Task: estimate the r2SCAN meta-GGA result for an O atom (bonded to 3 In and 1 Zn; 3.77 Å from the defect) at interstitial H (charge +1; as a hydroxyl; nearest metals Zn at 2.5 Å, Zn at 2.6 Å, In at 2.8 Å, In at 2.8 Å and In at 3.2 Å) in a-In–Ga–Zn–O with cation ratio In:Ga:Zn = 2:1:2 (remark: such values missed their lab check; a learned potential made the glass; includes a lasting rearrangement of the glass).
Answer: electric quadrupole coupling constant C_Q of the O-17 nucleus -2.73 MHz and asymmetry parameter η of the electric field gradient tensor 0.63

Q: What does HSE06 hybrid DFT give for the fluorine-lanthanum pair (FO–LaHf) in hafnium dioxide in Pca2_1, #29 (charge +1, spin 1/2, on the O site with 3 Hf at a mean 2.10 Å, about C1 symmetry, nucleus: O with 1 O at 2.07 Å, 2 Hf at 2.09 to 2.10 Å and 1 La at 2.31 Å, with the most spin) (remark: a lower, rearranged state exists; the electron may be partly the host's own)?
A: The net p-electron spin within the atom's projector augmented-wave sphere is 0.451 electrons.

Q: What does PBEsol on HSE06 geometries give for the calcium-germanium pair (CaY–GeY) in bixbyite yttrium(III) oxide (charge +1, spin 1/2, on the Y site with 6 O at a mean 2.28 Å and the Y site with 6 O at a mean 2.28 Å, about C1 symmetry, nucleus: Y with 6 O at 2.20 to 2.46 Å, 2.23 Å from the atom with the most spin) (remark: the isotropic part lacks core polarization)?
A: The isotropic part of the ⁸⁹Y hyperfine tensor is 7.05 MHz and the anisotropic ⁸⁹Y hyperfine parameter b (A∥ = a + 2b) is 0.14 MHz.

Q: What does r2SCAN meta-GGA give for an O atom (bonded to 1 In and 2 Ga; 3.58 Å from the defect) at interstitial H (charge -1; as H on metal; nearest metals Ga at 1.9 Å, In at 1.9 Å, Ga at 3.0 Å, Ga at 3.2 Å and Ga at 3.5 Å) in amorphous indium-gallium oxide (1:5 In:Ga) (remark: such values missed their lab check; a learned potential made the glass; usually not the lowest form at this charge)?
A: The electric quadrupole coupling constant C_Q of the O-17 nucleus is 5.11 MHz and the asymmetry parameter η of the electric field gradient tensor is 0.59.

Task: estimate the DD-PBE0 on HSE06 geometries result for In on Ga's site next to Mn on Ga's site in wurtzite GaN in P63mc (charge +1, spin 3/2, about C1 symmetry, nucleus: N with 1 Mn at 1.88 Å and 3 Ga at 1.99 to 2.01 Å, 1.88 Å from the atom with the most spin).
Answer: ¹⁴N Fermi contact hyperfine constant -2.82 MHz, ¹⁴N dipolar HFCC A_dip (A∥ = A_iso + 2A_dip) -1.93 MHz, CQ(¹⁴N) 1.21 MHz and ∫(ρ↑ − ρ↓) dV over the atom's Voronoi cell -0.060 electrons

Task: estimate the HSE06 ΔSCF result for an N atom (bonded to 1 H at 1.04 Å, 1 N at 1.52 Å and 2 Si at 1.93 to 1.96 Å; 1.5 Å from the defect's centre; 2.2 Å into the amorphous Si3N4 from the interface at the Ga face (0001) of GaN) at an N dangling bond (backed by two Si and one Ga) (charge +1; 1.4 Å into the amorphous Si3N4 from the interface at the Ga face (0001) of GaN) in a stack of polar-oriented GaN with Si3N4 overlayers (remark: atoms' shifts narrowly missed their lab check; one small model of the interface).
Answer: N 1s BE shift vs. the same atom without the defect 3.30 eV

Task: estimate the rev-vdW-DF2 result for F adatom on Si-terminated TaSi2(10-12) at an F precoverage of 19.6 nm⁻² (1.53 nm² cell) (remark: the surface itself rearranges; the layer rearranges into a lower form than its reference; the layer has a lower arrangement that the search missed; may include a further rebuilding of the surface).
Answer: adsorbate net charge from Bader charge analysis -0.83 e, adsorption-induced work function shift Δφ 0.05 eV and wavenumber of the stiffest harmonic adsorbate mode 671 1/cm

Task: estimate the HSE06 hybrid DFT result for the aluminum-tellurium pair (AlSi–TeSi) in c-silicon (charge 0, spin 1/2, about C3v symmetry, nucleus: Al with 3 Si at 2.40 Å and 1 Te at 2.69 Å, part of the defect, 4.27 Å from the atom with the most spin) (remark: the cell is far too small for this state; the isotropic part lacks core polarization).
Answer: isotropic hyperfine parameter a for ²⁷Al 6.69 MHz and b(²⁷Al) = (A∥ − A_iso)/2 1.24 MHz

Task: estimate the ωB97M-V/C-PCM//B3LYP-D4 result for the aqueous cleavage of the Si-F bond of Si(OH)3-F by acid hydrolysis with H3O⁺ (6 further explicit waters, etchant at 1 mol/L, associative path) (remark: this method missed its lab check; in ωB97M-V/SMD it lies below a neighboring minimum, so is no barrier from that side; probably too high, as the hydronium must stay beside the bond).
Answer: relative Gibbs energy of TS2 (hydrogen transfer, 25 °C, separated reactants as zero) 62.5 kJ/mol

Q: What does r2SCAN+rVV10 give for the band of the N-H stretch of weakly hydrogen-bonded NH2 bonded to Hf and Si (mixed with the antisymmetric N-H stretch of hydrogen-bonded NH2 bonded to Hf and Si; the higher in wavenumber of 2 such; one mode per cell) at the reacting site after the step N-H* + HfI4 → N-HfI3* + HI on β-Si3N4(0001) with 6.0 NH2 and 6.0 NH per nm² (1.5 nm² cell) (remark: such values missed their lab check in r2SCAN+rVV10; the product may have lower forms)?
A: The harm. freq. is 3491 1/cm.

Task: estimate the PBEsol on rescaled r2SCAN geometries result for a free-standing 0.84 nm thick (001) film of nickel monosilicide in Pnma, #62 (12 atomic layers, both faces Si-terminated and cut 0.59 Å above the next Ni layer, 300 K, current along [100]) (remark: not checked against measurements; run without spin, though it may be magnetic).
Answer: ballistic-limit G/W (chemical potential shift Δμ = +0.1 eV) 5.60 G₀/nm

Q: What does HSE06 hybrid DFT give for the gallium-oxygen pair (GaAs–OAs) in zincblende gallium(III) arsenide (charge 0, spin 1/2, about C1 symmetry, nucleus: As with 4 Ga at 2.45 to 2.50 Å, 4.04 Å from the atom with the most spin) (remark: the isotropic part lacks core polarization; in a test radical the isotropic part was over 25% off the all-electron value)?
A: The smallest-magnitude principal value of the ⁷⁵As hyperfine tensor is 46.2 MHz, the ⁷⁵As principal hyperfine coupling constant of intermediate magnitude is 48.2 MHz and the ⁷⁵As A-tensor principal value A3 (ordered by increasing magnitude) is 112 MHz.

Task: estimate the PBE0-D3(BJ) on r2SCAN+rVV10 geometries result for the reaction Ge-S + NH3 → Ge-NH2 + H-S of one molecule with one Ge-S bond in GeS2 in non-crystalline form (at one 2.14 Å bond picked for a low transition state, with the attacked Ge bonded to 3 S, and the leaving S to 2 Ge at an angle of 100° to the bond) (remark: the same calculation in r2SCAN+rVV10 missed its lab check on reaction energies; a learned potential made the glass; the attacked bond doesn't fully break).
Answer: reaction energy relative to the gas-phase molecule and the pristine glass (negative = exothermic) -0.68 eV

Q: What does r2SCAN meta-GGA give for diffusion of O along the Mo(110)–Ru(0001) coincidence boundary (matched at 15:16 surface cells, rotated by 24.7°, Ru strained by 3% and 0.9%) (remark: this method missed its lab check; an idealized interface)?
A: The segregation energy from the Mo lattice interior, most stable bulk site as reference (negative = stable segregation) is -1.07 eV.

Q: What does r2SCAN meta-GGA give for Mn impurity at the bcc Mo Σ7 (321)[-111] symmetric tilt GB (one solute atom per 0.93 nm²) (remark: only its sign was checked against measurements)?
A: The Rice-Wang change in work of separation per solute atom, solute at its most stable site on either fracture surface (negative if embrittling) is -0.34 eV and the ΔW_sep (solute at its lowest-energy fracture-surface site) is -0.06 J/m2.

Task: estimate the RPBE//rev-vdW-DF2 result for the reaction AlH(CH3)2* → Al(CH3)2* + H* on Al/Ni-terminated NiAl(110) precovered with 3.2 PF3 per nm² (0.94 nm² cell) (remark: this method puts whole depositions too far uphill).
Answer: ΔE of reaction with adsorbates at infinite separation -0.17 eV

Q: What does PBEsol ΔSCF on r2SCAN+rVV10 geometries give for a C atom (in C2H6Al; bonded to 3 H and Al) of the adsorbed product of the step AlMe3 → AlMe2* + Me* on pristine rhodium (111) substrate (coverage 1.01 per nm²) (remark: not checked against measurements; the product may have lower forms)?
A: The ΔBE(C 1s) vs. C bonded to 3 H and Al in AlMe3(g) (adsorbate-free surface work function added) is -0.78 eV.

Task: estimate the harmonic transition-state theory on r2SCAN+rVV10//rev-vdW-DF2 result for the elementary step H2O* → OH* + H* on the Ru(0001) surface precovered by 3.1 Me-amd nm⁻² (1.59 nm² cell, Me-amd: N,N'-dimethylacetamidinate) (remark: the same calculation in rev-vdW-DF2 missed its lab check on clean surfaces' barriers).
Answer: log10(k1/s⁻¹), forward step, T = 200 °C 9.6, log10(k1/s⁻¹), forward step, T = 300 °C 10.2, log10(k1/s⁻¹), forward step, T = 400 °C 10.6 and log10 of the backward rate constant in site⁻¹ s⁻¹ at 300 °C and unit coverages 3.1

Task: estimate the ωB97M-V//ωB97X-D3(BJ) result for the reactant complex (RC) for the ligand-exchange reaction ReF6 + TiCl4 → ReClF5 + TiCl3F in the gas phase (doublet) (remark: not checked against measurements; strong spin-orbit coupling is left out).
Answer: H_rel (298 K, separated reactants as zero) -8.8 kJ/mol

Task: estimate the LAK on r2SCAN geometries result for an O atom (bonded to 2 Ga and 1 Zn; 3.50 Å from the defect) at an O vacancy (charge +2; the missing O was bonded to 1 Ga and 3 Zn; nearest metals Ga at 2.1 Å, Zn at 2.2 Å, Zn at 2.3 Å, Zn at 2.4 Å and Zn at 3.7 Å) in amorphous gallium-zinc oxide (1:1 Ga:Zn) (remark: such values missed their lab check; a learned potential made the glass; the sign means little, as η is near 1).
Answer: electric quadrupole coupling constant C_Q of the O-17 nucleus -3.63 MHz

Q: What does DFT (PBEsol) give for the manganese-vacancy pair (MnTi–VTi) in rocksalt titanium mononitride in Fm-3m, #225 (in the lowest form on its migration path) (remark: a rival form or path lies close; not checked against measurements)?
A: The trace of the relaxation volume tensor is -5.7 Å3.

Task: estimate the r2SCAN meta-GGA result for an O atom (bonded to 2 In and 2 Zn; 2.95 Å from the defect) at an O vacancy (charge +2; the missing O was bonded to 2 In and 2 Zn; nearest metals Zn at 2.0 Å, In at 2.4 Å, Zn at 2.6 Å, In at 2.9 Å and Zn at 3.3 Å) in amorphous indium-zinc oxide (1:5 In:Zn) (remark: not checked against measurements; a learned potential made the glass; without the cell's charged background, about 0.2 eV higher per unit of positive charge; with the core hole its sign may differ).
Answer: initial-state contribution to the O 1s binding energy shift from the average over O atoms in the defect-free film 0.51 eV and O 1s binding energy shift in the initial-state approximation, relative to the same atom without the defect 0.55 eV

Q: What does r2SCAN+rVV10 give for ZrO2:Ca (Pca2₁, 6.25% cation-site substitution, 3.12% of O sites vacant for charge balance) (clamped to the polar phase's (001) plane at 0% biaxial strain, in its own lowest orientation, one quasi-random Zr30Ca2O62 cell) (remark: the best-oriented polar phase is strongly distorted)?
A: The volume per cation site is 34.12 Å3 and the (σxx + σyy)/2 with z along the plane normal, tensile positive is 0.0 GPa.

Task: estimate the r2SCAN meta-GGA result for a Ga atom (with a share of the trapped electrons; neighbours O at 1.88, 1.90 and 1.92 Å; nearest metal In at 2.60 Å; 2.47 Å from the defect) at interstitial H (charge -1; as a hydroxyl; nearest metals Ga at 2.5 Å, Ga at 2.6 Å, In at 2.8 Å, In at 3.0 Å and In at 3.1 Å) in amorphous indium-gallium oxide (1:2 In:Ga) (remark: such values missed their lab check; a learned potential made the glass; metals trap two of the electrons, and in HSE06 such forms are almost never as stable as charge +1; includes a lasting rearrangement of the glass; the sign means little, as η is near 1).
Answer: ⁷¹Ga C_Q 17.1 MHz and asymmetry parameter η of the electric field gradient tensor 0.90

Q: What does PBE0-D3(BJ)/SMD//B3LYP-D4 give for the Si-O bond hydrolysis of Si(OH)F2-OH with H3PO4 assistance in aqueous medium (3 further explicit waters, etchant at 1 mol/L, associative path) (remark: this method missed its lab check; the change with temperature is unreliable)?
A: The log10 of the per-bond transition state theory rate in s⁻¹ at 80 °C in 1 M etchant is 5.6 and the log10 of the per-bond transition state theory rate in s⁻¹ at 160 °C in 1 M etchant is 5.0.

Task: estimate the TASK result for oxygen interstitial near the interface between monoclinic HfO2(001) and amorphous SiO2 (5.5 Å into the amorphous SiO2 from interface 1, bonded to 1 O at charge +2, bonded to 2 Si at charge -2) (remark: one site in one model; includes a wider rearrangement of the stack; the defect moves or rebonds away from this site; not converged with the cell's size; its depth differs with its charge; the same calculation in HSE06 missed its lab check).
Answer: Et − EV (+2/-2, m-HfO2) 1.62 eV

Task: estimate the r2SCAN meta-GGA result for an oxygen substitutional on selenium (OSe) in MgZn7Se8 in F-43m, #216 (an ordered alloy, on the 16e site with 3 Zn + 1 Mg neighbours at a mean 2.47 Å).
Answer: Q_Bader(O), q = 0 -1.39 e

Q: What does r2SCAN+rVV10//rev-vdW-DF2 give for bond scission in MoBr4* yielding MoBr3* + Br* on Si-terminated Mo3Si(110) after adsorption of an additional 8.9 Si atoms nm⁻² (1.35 nm² cell) (remark: the same calculation in rev-vdW-DF2 missed its lab check on clean surfaces' barriers; an adsorbed state may be short-lived; the saddle has no imaginary mode on a rigid slab)?
A: The Ea from the adsorbed reactant is 0.03 eV.

Q: What does r2SCAN+rVV10 give for the band of the symmetric Al-C stretch of CH3 bonded to Al (one mode per cell) at the reacting site after the step O-SiMe3* + AlMe3 → O-AlMe2* + SiMe4 (earlier: SiMe3(NMe2) binds at O-H and loses NMe2 as HNMe2) on α-cristobalite SiO2(101) surface with 4.9 single silanol groups per nm² (1.6 nm² cell) (remark: not checked against measurements; the product may have lower forms; less sure, as it couples to atoms that were held)?
A: The absolute IR intensity A per cell (E-field perpendicular to the surface) is 9.4 km/mol.

Task: estimate the r2SCAN meta-GGA result for an In atom (bonded to 4 O; to 5 O without the defect; 1.98 Å from the defect) at an O vacancy (charge 0; the missing O was bonded to 3 In; nearest metals In at 1.7 Å, In at 2.0 Å, In at 2.3 Å, Ga at 3.0 Å and Ga at 3.5 Å) in a-In–Ga–Zn–O with cation ratio In:Ga:Zn = 3:2:1 (remark: not checked against measurements; a learned potential made the glass; with the core hole its sign may differ).
Answer: initial-state contribution to the In 1s binding energy shift from the average over In atoms in the defect-free film 0.16 eV and In 1s binding energy shift in the initial-state approximation, relative to the same atom without the defect 0.65 eV

Q: What does rev-vdW-DF2 give for ScCp3 adsorbed on Sc/Si-terminated ScSi(010) (axes c < a < b) (remark: an adsorbate's ring lies on the surface, and has nearly left its metal)?
A: The adsorption-induced change in zero-point energy is -0.08 eV and the adsorbate net charge from Bader charge analysis is -1.03 e.

Task: estimate the PBEsol on HSE06 geometries result for the fluorine-titanium pair (FO–TiHf) in HZO in Pc, #7 (polar orthorhombic phase, Hf and Zr in alternate (001) planes, charge 0, spin 1/2, on the O site with 2 Hf and 1 Zr at a mean 2.11 Å, about C1 symmetry, nucleus: Ti with 6 O at 2.02 to 2.43 Å and 1 F at 2.15 Å, part of the defect and with the most spin) (remark: transition-metal guests' couplings missed their lab check; the orbital term is left out, and may be large).
Answer: ⁴⁷Ti anisotropic hyperfine coupling b (A∥ = a + 2b) 15.3 MHz